Q: What does transition-state theory on r²SCAN+rVV10 give for H2 adsorbed on a full inhibitor layer of thiophene (bound by thiophene → C4H3S* + ½ H2; 4.7 per nm²) on bare Cu(111) (1.48 nm² cell, gas at 10 Pa) (remark: this method missed its lab check on layers' densities and losses)?
A: The log10 of the equilibrium fractional coverage by the intact molecule, ignoring reactions (250 °C) is -7.5.

Task: estimate the transition-state theory on r²SCAN+rVV10 result for methoxo(methyl)bis(methylcyclopentadienyl)hafnium adsorbed on silicon (100) surface, 2×1 dimer reconstruction, with one chlorine atom on each dimer atom (supercell area 1.18 nm², p_gas = 10 Pa) (remark: not checked against measurements).
Answer: log10 of the equilibrium fractional coverage by the intact molecule, ignoring reactions (250 °C) -9.4

Task: estimate the transition-state theory on r²SCAN+rVV10 result for MoCl5 adsorbed on a full inhibitor layer of butanethiol (bound by BuSH → C4H9S* + ½ H2; 5.4 per nm²) on bare Pt(111) (1.67 nm² cell, gas at 10 Pa) (remark: not checked against measurements; each molecule is taken to wait as the bound ion; the adsorbed precursor is ionized, so this holds only at about one per cell; with estimated vibrations).
Answer: log10 of the equilibrium fractional coverage by the intact molecule, ignoring reactions (400 °C) -3.1

Q: What does transition-state theory on rev-vdW-DF2//r²SCAN+rVV10 give for bis(N,N'-diisopropylacetamidinato)cobalt adsorbed on methyl-terminated amorphous SiO2 with residual OH (2.8 Si-CH3 and 1.4 OH per nm²), a model of SiOCH (supercell area 1.45 nm², p_gas = 10 Pa) (remark: not checked against measurements; one patch of a glass that a learned potential made; the slab may have a lower form)?
A: The log10 of the equilibrium fractional coverage by the intact molecule, ignoring reactions (250 °C) is -7.0.

Q: What does transition-state theory on optB88-vdW//r²SCAN+rVV10 give for tricarbonyl(trimethylenemethane)ruthenium adsorbed on a full inhibitor layer of phenylphosphonic acid (bound by PhPO3H2 → PC6H6O3* + ½ H2; 1.9 per nm²), less one molecule per cell, on clean Ru(0001) surface (supercell area 1.57 nm², p_gas = 10 Pa) (remark: not checked against measurements; with estimated vibrations)?
A: The log10 of the equilibrium fractional coverage by the intact molecule, ignoring reactions (250 °C) is 0.0.

Q: What does transition-state theory on optB88-vdW//r²SCAN+rVV10 give for HfCl4 adsorbed on a full inhibitor layer of phenol (bound by phenol → C6H5O* + H*; 1.7 per nm²) on a-Si3N4 with 4.3 NH2/nm² and 4.3 NH/nm² (supercell area 1.16 nm², p_gas = 10 Pa) (remark: not checked against measurements; one patch of a glass that a learned potential made; the slab has a lower form; with estimated vibrations)?
A: The log10 of the equilibrium fractional coverage by the intact molecule, ignoring reactions (250 °C) is 0.0.

Task: estimate the transition-state theory on HSE06-D3(BJ)//r²SCAN+rVV10 result for tetraisopropoxohafnium adsorbed on a full inhibitor layer of aniline (bound by aniline + OH* → C6H6N* + H2O; 4.2 per nm²), less one molecule per cell, on amorphous HfO2 with 6.7 OH per nm² (1.19 nm² cell, gas at 10 Pa) (remark: not checked against measurements; crowded by its periodic images; one patch of a glass that a learned potential made; with estimated vibrations).
Answer: log10 of the equilibrium fractional coverage by the intact molecule, ignoring reactions (250 °C) -5.8

Task: estimate the transition-state theory on rev-vdW-DF2//r²SCAN+rVV10 result for H2 adsorbed on O-MoCl4*-bearing amorphous WO3 surface (4.1 OH per nm², representing native WOx) formed by O-H* + MoCl5 → O-MoCl4* + HCl (supercell area 1.46 nm², p_gas = 10 Pa) (remark: not checked against measurements; one patch of a glass that a learned potential made; the precursor's own reaction is doubtful).
Answer: log10 of the equilibrium fractional coverage by the intact molecule, ignoring reactions (250 °C) -6.7

Q: What does transition-state theory on optB88-vdW//r²SCAN+rVV10 give for tricarbonyl(1,3-cyclohexadiene)ruthenium adsorbed on bare cubic TaN(100), distorted (1.54 nm² cell, gas at 10 Pa) (remark: not checked against measurements; a structure isn't fully relaxed; its electronic state is in doubt; the ideal slab's distortion is peculiar to this cell)?
A: The log10 of the equilibrium fractional coverage by the intact molecule, ignoring reactions (250 °C) is 0.0.

Task: estimate the transition-state theory on rev-vdW-DF2//r²SCAN+rVV10 result for bis(cyclopentadienyl)ruthenium adsorbed on amorphous Al2O3 with no terminating surface groups (supercell area 1.11 nm², p_gas = 10 Pa) (remark: this method missed its lab check on desorption; includes a rearrangement of the surface; one patch of a glass that a learned potential made).
Answer: log10 of the equilibrium fractional coverage by the intact molecule, ignoring reactions (250 °C) -3.0

Task: estimate the transition-state theory on r²SCAN+rVV10 result for MoO2Cl2 adsorbed on a full inhibitor layer of aniline (bound by aniline + OH* → C6H6N* + H2O; 3.3 per nm²), less one molecule per cell, on hexagonal-phase La2O3(0001) hydroxylated to 10.0 OH groups/nm² (supercell area 1.20 nm², p_gas = 10 Pa) (remark: not checked against measurements; the slab has a lower form; the surface has many forms, and lower ones may exist; with estimated vibrations).
Answer: log10 of the equilibrium fractional coverage by the intact molecule, ignoring reactions (400 °C) -2.8

Task: estimate the transition-state theory on r²SCAN+rVV10 result for H2 adsorbed on a full inhibitor layer of iodoethane (bound by EtI → C2H5* + I*; 1.7 per nm²) on bare TiN(100) (1.78 nm² cell, gas at 10 Pa) (remark: this method missed its lab check on layers' densities and losses).
Answer: log10 of the equilibrium fractional coverage by the intact molecule, ignoring reactions (250 °C) -7.8

Task: estimate the transition-state theory on optB88-vdW//r²SCAN+rVV10 result for triethylaluminium adsorbed on a full inhibitor layer of aniline (bound by aniline → C6H6N* + ½ H2; 2.7 per nm²), less one molecule per cell, on clean W(110) surface (supercell area 1.48 nm², p_gas = 10 Pa) (remark: not checked against measurements; with estimated vibrations).
Answer: log10 of the equilibrium fractional coverage by the intact molecule, ignoring reactions (250 °C) 0.0

Task: estimate the transition-state theory on optB88-vdW//r²SCAN+rVV10 result for AlCl3 adsorbed on clean Mo(110) surface (supercell area 1.12 nm², p_gas = 10 Pa) (remark: not checked against measurements).
Answer: log10 of the equilibrium fractional coverage by the intact molecule, ignoring reactions (250 °C) 0.0

Task: estimate the transition-state theory on optB88-vdW//r²SCAN+rVV10 result for bis(cyclopentadienyl)ruthenium adsorbed on Si0.5Ge0.5(100)(2×1) at 1 ML H coverage (one H on each dimer atom) (supercell area 1.22 nm², p_gas = 10 Pa) (remark: not checked against measurements; one random arrangement of the alloy).
Answer: log10 of the equilibrium fractional coverage by the intact molecule, ignoring reactions (250 °C) -6.4

Q: What does transition-state theory on HSE06-D3(BJ)//r²SCAN+rVV10 give for H2 adsorbed on hydroxylated monoclinic ZrO2(-111), with 4.5 bridging OH per nm², carrying the product of O-H* + Mo(NtBu)2(NMe2)2 → O-Mo(NtBu)2(NMe2)* + HNMe2 (supercell area 1.33 nm², p_gas = 10 Pa) (remark: not checked against measurements)?
A: The log10 of the equilibrium fractional coverage by the intact molecule, ignoring reactions (250 °C) is -7.5.

Task: estimate the transition-state theory on r²SCAN+rVV10 result for HfCl4 adsorbed on a full inhibitor layer of (dimethylamino)trimethylsilane (bound by SiMe3(NMe2) + H* → SiC3H9* + C2H7N; 2.8 per nm²) on wurtzite CoO(0001) with 5.7 bridging OH per nm² (a model of native cobalt oxide) (supercell area 1.40 nm², p_gas = 10 Pa) (remark: not checked against measurements; with estimated vibrations).
Answer: log10 of the equilibrium fractional coverage by the intact molecule, ignoring reactions (250 °C) -10.2

Task: estimate the transition-state theory on optB88-vdW//r²SCAN+rVV10 result for HfCl4 adsorbed on a full inhibitor layer of butanethiol (bound by BuSH → C4H9S* + ½ H2; 5.7 per nm²) on clean Ir(111) surface (supercell area 1.59 nm², p_gas = 10 Pa) (remark: not checked against measurements; with estimated vibrations).
Answer: log10 of the equilibrium fractional coverage by the intact molecule, ignoring reactions (250 °C) -9.7

Task: estimate the transition-state theory on r²SCAN+rVV10 result for tricarbonyl(trimethylenemethane)ruthenium adsorbed on a full inhibitor layer of butylphosphonic acid (bound by BuPO3H2 → PC4H10O3* + ½ H2; 5.4 per nm²), less one molecule per cell, on clean Co(0001) surface (supercell area 1.47 nm², p_gas = 10 Pa) (remark: not checked against measurements; with estimated vibrations).
Answer: log10 of the equilibrium fractional coverage by the intact molecule, ignoring reactions (250 °C) -9.2

Q: What does transition-state theory on rev-vdW-DF2//r²SCAN+rVV10 give for H2 adsorbed on amorphous TiO2 substrate (OH density 4.1/nm²) after the tetrakis(dimethylamino)molybdenum precursor chemisorbs on O-H* and loses one ligand as dimethylamine to leave O-Mo(NMe2)3* (supercell area 1.46 nm², p_gas = 10 Pa) (remark: not checked against measurements; one patch of a glass that a learned potential made; the precursor's own reaction is doubtful)?
A: The log10 of the equilibrium fractional coverage by the intact molecule, ignoring reactions (250 °C) is -7.6.

Task: estimate the transition-state theory on r²SCAN+rVV10 result for MoCl5 adsorbed on a full inhibitor layer of ethanol (bound by EtOH → C2H5O* + H*; 5.1 per nm²) on bare C54-TiSi2(001) (1.57 nm² cell, gas at 10 Pa) (remark: not checked against measurements; the adsorbed precursor is ionized, so this holds only at about one per cell; the slab has a lower form; with estimated vibrations).
Answer: log10 of the equilibrium fractional coverage by the intact molecule, ignoring reactions (400 °C) -2.5

Q: What does transition-state theory on optB88-vdW//r²SCAN+rVV10 give for bis(ethylcyclopentadienyl)ruthenium adsorbed on a full inhibitor layer of butylphosphonic acid (bound by BuPO3H2 + OH* → PC4H10O3* + H2O; 3.8 per nm²), less one molecule per cell, on disordered RuO2/Ru(0001) with 3.8 OH nm⁻², a stand-in for ruthenium's native oxide (supercell area 1.57 nm², p_gas = 10 Pa) (remark: not checked against measurements; its electronic state is in doubt; one patch of a glass that a learned potential made; the reference layer relaxed to a lower form; with estimated vibrations)?
A: The log10 of the equilibrium fractional coverage by the intact molecule, ignoring reactions (250 °C) is -3.2.